First-principles data

Mg2AsF in R3m; PET-MAD-S 1.6 (machine-learned potential); lowest zone-center optical phonon frequency (negative if imaginary): -155.4 1/cm
Mg4STe3 in P-4m2, ε_biax = +1.5% in the (001) plane, all other strains zero; PET-OMat-S (machine-learned potential); lowest zone-center optical phonon frequency (negative if imaginary): 47.52 1/cm
Mg3ZnSe4 in Cmmm; SevenNet-0 (machine-learned potential); lowest zone-center optical phonon frequency (negative if imaginary): 57.76 1/cm
Zr2Ge2SeO in P4mm; PBE; lowest zone-center optical phonon frequency (negative if imaginary): -153.6 1/cm
MgAgP in Pnma, ε_biax = +3% in the (001) plane, all other strains zero; PBE; lowest zone-center optical phonon frequency (negative if imaginary): -32.44 1/cm
Ti2TaNi3Ge3 in Amm2; PET-OMat-S (machine-learned potential); lowest zone-center optical phonon frequency (negative if imaginary): 80.49 1/cm
Bi3SbSe6 in R3m; SevenNet-0+D3(BJ) (machine-learned potential); lowest zone-center optical phonon frequency (negative if imaginary): 18.09 1/cm
In2NP in P3m1; PET-MAD-S 1.6 (machine-learned potential); lowest zone-center optical phonon frequency (negative if imaginary): 68.56 1/cm
KO3Cl phase II in R3m; PBEsol; lowest zone-center optical phonon frequency (negative if imaginary): 97.35 1/cm; average high-frequency dielectric constant: 2.480; directionally averaged long-wavelength refractive index: 1.575; birefringence (ne − no): -0.125; vs experimental value: KO3Cl (P21/m): size of the birefringence 0.115 (at 589 nm); KO3Cl (monoclinic, P21/m): refractive index 1.409 (at 589 nm, lower of two listed indices)
CrTa in Cmmm; MACE-MPA-0 (machine-learned potential); lowest zone-center optical phonon frequency (negative if imaginary): 172.7 1/cm
HgCuSTe in P3m1; LDA; lowest zone-center optical phonon frequency (negative if imaginary): 35.88 1/cm
ω-Mo; PBEsol; lowest zone-center optical phonon frequency (negative if imaginary): -206.1 1/cm
wurtzite CdSe, uniaxial [0001] strain of +1%; Stillinger-Weber (force field); lowest zone-center optical phonon frequency (negative if imaginary): 73.44 1/cm
MoSTe in R3m; rev-vdW-DF2; lowest zone-center optical phonon frequency (negative if imaginary): 159.3 1/cm
Ba2Zr2Pd3O8 in I4/mmm; PET-OMat-S (machine-learned potential); lowest zone-center optical phonon frequency (negative if imaginary): -285.9 1/cm
In2GaAl3N6 in Cm; SevenNet-0 (machine-learned potential); lowest zone-center optical phonon frequency (negative if imaginary): 92.86 1/cm
TiBiRu2O6 in R3; PET-OMat-S (machine-learned potential); lowest zone-center optical phonon frequency (negative if imaginary): 93.70 1/cm
GeSi7C8 in Pm; PET-OMAD-S+D3(BJ) (machine-learned potential); lowest zone-center optical phonon frequency (negative if imaginary): 154.3 1/cm
MoTe2, 2D slab, ε_biax = +0.5% in plane; LDA; lowest zone-center optical phonon frequency (negative if imaginary): 119.6 1/cm
GaAlSb2 in P3m1, -1% biaxial strain in the (11-20) plane; PBEsol; lowest zone-center optical phonon frequency (negative if imaginary): 36.62 1/cm
Cd4S3Se in Pm; PBEsol; lowest zone-center optical phonon frequency (negative if imaginary): 37.94 1/cm
MgMnSb2 in P4/nmm; PET-OMat-S (machine-learned potential); lowest zone-center optical phonon frequency (negative if imaginary): -53.53 1/cm
Cu2InGaO4 in C2/m; LDA; lowest zone-center optical phonon frequency (negative if imaginary): 96.04 1/cm
TiO2 in Pnma, biaxial ε∥ = -1.5%, (001) plane; PBEsol; lowest zone-center optical phonon frequency (negative if imaginary): 30.16 1/cm; average high-frequency dielectric constant: 4.356; directionally averaged long-wavelength refractive index: 2.087; vs experimental value: unstrained TiO2 (phase not stated): refractive index 2.584 (single crystal); unstrained TiO2 (rutile, P42/mnm): electronic permittivity 7.37 (weighted mean over directions)
zinc-blende GaAs in F-43m, biaxial ε∥ = -1%, (110) plane; MACE-MPA-0 (machine-learned potential); lowest zone-center optical phonon frequency (negative if imaginary): 250.9 1/cm
LaAl2NbO7 in Cmcm; MACE-MPA-0 (machine-learned potential); lowest zone-center optical phonon frequency (negative if imaginary): -162.5 1/cm
NbCr4MoC6 in P-6m2; PET-OMat-S (machine-learned potential); lowest zone-center optical phonon frequency (negative if imaginary): 111.4 1/cm
In3AlBi4 in P3m1; RPBE; lowest zone-center optical phonon frequency (negative if imaginary): 19.12 1/cm
CaGaGeH in P3m1, biaxial ε∥ = +2%, (0001) plane; LDA; lowest zone-center optical phonon frequency (negative if imaginary): 146.1 1/cm
TiHfCN in P4/mmm, +2% biaxial strain in the (001) plane; PBEsol; lowest zone-center optical phonon frequency (negative if imaginary): 218.2 1/cm
Ti4CN3 in C2/m; GFN1-xTB (tight binding); lowest zone-center optical phonon frequency (negative if imaginary): 144.7 1/cm
Mn2SeTe in P3m1; PBEsol (remark: not the ground state); lowest zone-center optical phonon frequency (negative if imaginary): 26.65 1/cm